{"compound": "Zn2C", "space_group": "P63/mmc", "system": "keeping the Al2C lattice", "method": "r2SCAN", "mean distance to the nearest neighbour [Å]": 2.081, "mean distance from the Zn site to its 3 nearest neighbours [Å]": 2.081}
{"compound": "BeCN2", "space_group": "I-4m2", "system": "[001] axis strained by +2%, remaining dimensions unchanged", "method": "r2SCAN", "mean distance to the nearest neighbour [Å]": 1.363, "shortest distance from C to its first shell of neighbours [Å]": 1.227, "longest distance from C to its first shell of neighbours [Å]": 1.227}
{"compound": "B2Al4P5As", "space_group": "P3m1", "system": "(0001) in-plane biaxial strain of +1.5%, no out-of-plane cell relaxation", "method": "HSE06", "mean distance to the nearest neighbour [Å]": 2.214, "shortest distance from P to its first shell of neighbours [Å]": 1.975, "longest distance from P to its first shell of neighbours [Å]": 2.383}
{"compound": "AuAs", "space_group": "P4/nmm", "system": "keeping the InAs lattice", "method": "rVV10", "mean distance to the nearest neighbour [Å]": 2.642, "mean distance from the Au site to its 4 nearest neighbours [Å]": 2.642}
{"compound": "Ba2SeH2", "space_group": "I4/mmm", "system": "keeping the Sr2SeH2 lattice", "method": "HSE06", "mean distance to the nearest neighbour [Å]": 2.652, "mean distance from the Ba site to its 4 nearest neighbours [Å]": 2.494}
{"compound": "ordered Mg0.5Zn0.5Se", "space_group": "P-4m2", "system": "shear strain of +0.75% between the [100] and [001] directions", "method": "r2SCAN", "mean distance to the nearest neighbour [Å]": 2.491, "shortest distance from Se to its first shell of neighbours [Å]": 2.470, "longest distance from Se to its first shell of neighbours [Å]": 2.557}
{"compound": "LiAgCu", "space_group": "Imm2", "system": "keeping the AuAgCu lattice", "method": "r2SCAN", "mean distance to the nearest neighbour [Å]": 2.720, "mean distance from the Li site to its 12 nearest neighbours [Å]": 2.817}
{"compound": "In5AlP4Sb2", "space_group": "P3m1", "system": "+1.5% uniaxial strain along [1-100], other dimensions held", "method": "r2SCAN", "mean distance to the nearest neighbour [Å]": 2.578, "shortest distance from Al to its first shell of neighbours [Å]": 2.367, "longest distance from Al to its first shell of neighbours [Å]": 2.582}
{"compound": "InGa3P2Sb2", "space_group": "P3m1", "system": "(0001) in-plane biaxial strain of +3%, no out-of-plane cell relaxation", "method": "r2SCAN", "mean distance to the nearest neighbour [Å]": 2.557, "shortest distance from In to its first shell of neighbours [Å]": 2.595, "longest distance from In to its first shell of neighbours [Å]": 2.617}
{"compound": "TaTe4", "space_group": "P4/mcc", "system": "shear strain of +1.12% between the [110] and [001] directions", "method": "r2SCAN", "mean distance to the nearest neighbour [Å]": 2.888, "shortest distance from Ta to its first shell of neighbours [Å]": 2.888, "longest distance from Ta to its first shell of neighbours [Å]": 2.894}
{"compound": "rhombohedral Ni3C", "system": "(10-10) in-plane biaxial strain of +2%, no out-of-plane cell relaxation", "method": "r2SCAN", "mean distance to the nearest neighbour [Å]": 1.880, "shortest distance from Ni to its first shell of neighbours [Å]": 1.877, "longest distance from Ni to its first shell of neighbours [Å]": 1.889}
{"compound": "Si7C", "space_group": "P-4m2", "system": "(110) in-plane biaxial strain of -2.4%, no out-of-plane cell relaxation", "method": "r2SCAN", "mean distance to the nearest neighbour [Å]": 2.181, "shortest distance from Si to its first shell of neighbours [Å]": 2.037, "longest distance from Si to its first shell of neighbours [Å]": 2.274}